First-principles data

Al2Ru3 in #187
functional: r2SCAN
calculated band gap: 0.0 eV

ordered Ta0.5Nb0.5C in #187
functional: PET-MAD-S 1.6 (machine-learned potential)
remark: without LO-TO splitting
highest phonon wavenumber at q = 0 (without LO–TO splitting): 694 cm⁻¹

MnTiO3 in R3c, -2.25% biaxial strain in the (0001) plane
functional: PBEsol
calculated band gap: 0.6 eV

Al5GaN6 in #156
functional: HSE06
calculated minimum vertical band gap: 4.828 eV